Computed values

C2/c LaNbO4(010) on I41/amd HfSiO4(110)
functional: r2SCAN+rVV10 with HSE06 band edges
VBO (LaNbO₄ − HfSiO₄): 0.842 eV
CBO (LaNbO₄ − HfSiO₄): -1.19 eV

I4/mmm Bi₂O₂Se(103)/F4̄3m GaAs(110) heterostructure
functional: r2SCAN+rVV10 with HSE06 band edges
VBO (Bi₂O₂Se − GaAs): -0.894 eV
CBO (Bi₂O₂Se − GaAs): -1.25 eV

P4/nmm SnO(001)/F4̄3m BP(110) heterostructure
functional: r2SCAN+rVV10 with HSE06 band edges
VBO (SnO − BP): 0.190 eV
CBO (SnO − BP): -1.52 eV

P6₃mc GaN(112̄0)/F4̄3m GaP(110) heterostructure, coincidence cell 2
functional: r2SCAN+rVV10 with HSE06 band edges
VBO (GaN − GaP): -1.19 eV
CBO (GaN − GaP): -0.207 eV

Fddd RuAl2(001) on R-3m BaGeF6(11-20)
functional: r2SCAN+rVV10 with HSE06 band edges
VBO (RuAl₂ − BaGeF₆): 6.83 eV
CBO (RuAl₂ − BaGeF₆): -1.13 eV

Pa3̄ RuTe₂(110)/P4₂/mnm TiO₂(110) heterostructure
functional: r2SCAN+rVV10 with HSE06 band edges
VBO (RuTe₂ − TiO₂): 2.28 eV
CBO (RuTe₂ − TiO₂): -0.397 eV

P3₂21 SiO₂(101̄0)/I4̄2d AgInS₂(101) heterostructure
functional: r2SCAN+rVV10 with HSE06 band edges
VBO (SiO₂ − AgInS₂): -2.92 eV
CBO (SiO₂ − AgInS₂): 3.49 eV

P3̄m1 BaMg₂P₂(101̄1)/Fm3̄m PbS(100) heterostructure
functional: r2SCAN+rVV10 with HSE06 band edges
VBO (BaMg₂P₂ − PbS): -0.366 eV
CBO (BaMg₂P₂ − PbS): 0.947 eV

Pca2₁ HfO₂(110)/I4̄3d Bi₄Si₃O₁₂(110) heterostructure
functional: r2SCAN+rVV10 with HSE06 band edges
VBO (HfO₂ − Bi₄Si₃O₁₂): 0.391 eV
CBO (HfO₂ − Bi₄Si₃O₁₂): 1.60 eV

P63/mmc InGaO3(10-12) on I4/mmm Na2HgO2(001)
functional: r2SCAN+rVV10 with HSE06 band edges
VBO (InGaO₃ − Na₂HgO₂): -2.71 eV
CBO (InGaO₃ − Na₂HgO₂): -2.21 eV

C2/m Al₂O₃(100)/Amm2 BaTiO₃(010) heterostructure, coincidence cell 3
functional: r2SCAN+rVV10 with HSE06 band edges
VBO (Al₂O₃ − BaTiO₃): 0.544 eV
CBO (Al₂O₃ − BaTiO₃): 3.67 eV

I4/mmm Cs₂HgO₂(001)/F4̄3m InP(100) heterostructure, coincidence cell 2
functional: r2SCAN+rVV10 with HSE06 band edges
VBO (Cs₂HgO₂ − InP): -1.73 eV
CBO (Cs₂HgO₂ − InP): 0.300 eV